Crystal, Symmetry, Theory, Remark, Mixing energy relative to Nb5Mo and Nb5W in the P-3m1 structure [meV per atom]
WMoNb10, #12, WC, doubtful: it includes the strain energy of another functional's geometry, -0.425